With LDA (VWN), we obtain for hexagonal BiNbSe4 (No. 187) (-3.6% isotropic strain within the (0001) plane) a calculated band gap of 0.00 eV.